Computed values

CsPr2Ag3Te5 (space group Cmcm) by HSE (remark: 4f levels left out) → computed smallest valence-to-conduction band separation at the same k-point 1.74 eV, bandgap calculated with spin–orbit coupling (SOC) 1.35 eV, computed minimum direct band gap with spin-orbit coupling 1.55 eV
Mn$_2$La$_2$O$_3$Se$_2$ (space group I4/mmm) by r²SCAN → computed smallest valence-to-conduction band separation at the same k-point 1.72 eV